| compound | space group | theory | volume [Å³ per atom] |
|---|---|---|---|
| PdAg4 | C2/m, No. 12 | r²SCAN | 16.9 |